Calculated properties

1. SrMoF6 in P312, neutral F interstitial, 24-atom cell: r²SCAN max. atomic spin moment m_s 1.149 Bohr magnetons
2. ordered Mg0.5Cd0.5S0.5Se0.5(010) in Pm, No. 6, slab thickness = 18.7 Å: LDA (remark: doubtful: it includes the strain energy of another functional's geometry) surface energy σ 0.55 J m⁻²
3. NiMgSi(100) in P4/nmm, No. 129, slab thickness = 5.8 Å: r2SCAN+rVV10 (remark: doubtful) electronic density of states near the Fermi level (within about 0.2 eV) 0.460 states/eV per atom
4. ordered Hf0.5Zr0.5As0.5P0.5 in R3m, No. 160, neutral N interstitial defect (N_i), pure-element reservoirs, 28-atom supercell: PET-MAD-S 1.6 (machine-learned potential) E_f 0.35 eV
5. GaBNP in Pmc21, Al substituting for B, 1 in 8: HSE06 calculated largest eigenvalue gap in the neighborhood of the Fermi level 1.496 eV, calculated E_gap (HOMO-LUMO) 1.496 eV
6. Ga2InScO6 in Cm, No. 8, N dopant on an O site (N_O) (next to 3 Ga), substituted fraction x = 1/18: r²SCAN substitution energy 4.41 eV
7. Al2ScY in P4/mmm, No. 123: vdW-DF-cx Debye temperature Θ_D from the average sound velocity 380.2 K
8. ordered Sn0.75Si1.25GeC in Cm, No. 8: r²SCAN theoretical density 4.999 g cm⁻³, mean nearest-neighbour distance 2.093 Å, lattice constant a 11.83 Å, unit-cell edge length b 7.345 Å, unit-cell parameter c 8.668 Å, lattice angle β of the conventional cell 132.6 degrees
9. Al2ZnCu3(001) in Imma, No. 74, slab thickness = 12.5 Å: GGA-PBEsol work function Φ 4.73 eV
10. ordered Ga0.5Al0.5As0.5Sb0.5 in R3m, No. 160, Pb dopant on a Ga site (Pb_Ga) (next to 4 As), substituted fraction x = 1/8: GGA-PBEsol substitution energy 1.21 eV
11. Pb3Sr5F in Fmmm, No. 69, O dopant on a F site (O_F), substituted fraction x = 1/4: HSE06 substitution energy 1.30 eV
12. Nb3W3Mo2 in Immm, (010) surface, 9.0 Å film: GGA-PBEsol work function Φ 4.63 eV